HfSi3 (space group Cmcm, orthorhombic)
functional: r²SCAN
shear modulus: 92 GPa
Young's modulus: 223 GPa

Sn2TeSe (space group P21/c), (12-1) surface
functional: r2SCAN+rVV10
surface energy: 0.31 J/m2

Ag2CdGeS4 (space group Pna2_1, orthorhombic)
functional: phonons at Γ and the response to a field (r2SCAN)
static permittivity, as AMSET was given it: 9.2
polar phonon's effective energy: 29 meV

MgP4 (magnesium tetraphosphide) (space group P2_1/c, monoclinic)
functional: r2SCAN+rVV10
energy of formation: -0.40 eV/atom

Sm3Ni6Sb5 (space group P-6, hexagonal)
functional: r²SCAN
volume: 20.0 Å³/atom

ScAsS (space group P3m1, trigonal)
functional: a calculation of the electrons' pair interaction (RPA screening on LDA's bands)
screened Coulomb repulsion μ: 0.32

CdAl2SiP4 (space group I-42m)
functional: HSE
calculated least direct gap: 2.33 eV
calculated band gap with spin-orbit coupling: 2.31 eV

Hg7Ge5F18(10-10) slab (space group P321, trigonal)
functional: r2SCAN+D4
remark: perhaps lowered by a distortion
surface energy: 0.20 J/m2

Ag3NbSe4 (space group P-43m, cubic)
functional: r2SCAN+rVV10
shear modulus: 10 GPa
Young's modulus: 27 GPa

TaW2TcS8 (space group Cmcm, orthorhombic)
functional: HSE06+D3
energy of formation: -0.99 eV/atom

ZnNi9O10 (space group P-1, triclinic)
functional: Boltzmann equation in the hybrid HSE06
mean width of the phonons, as a share of their frequency, at 300 K by the Boltzmann equation in HSE06: 1.96 %

Ba2La2HfTi3O10N2 (space group P1, triclinic)
functional: r²SCAN
net moment: 0.00 μB/atom